Computed values

| Formula | Case | Method | Remark | Solute lattice expansion coefficient (linear strain per solute number density) [Å³] | Computed E_g(strained) − E_g(unstrained) for the dopant-induced lattice strain alone [eV] |
|---|---|---|---|---|---|
| γ-InSe (R3m) doped with P on 3.12% of the Se sites (5.3×10²⁰ cm⁻³) | bulk layered crystal, periodic array of neutral dopants, site beside 3 In (in its layer's lower half, along z), at the undoped r2SCAN+rVV10 lattice, site symmetry 3m | r²SCAN+rVV10 | not checked against measurements; another form is close in energy, and other methods may prefer it | -4.34 | -0.104 |